Simulation summary

crystal & symmetry & functional & bulk modulus B0 [GPa] \\
\hline
tetragonal MgIn2GeN4 & I-42m, No. 121 & DFT (r2SCAN) & 149 \\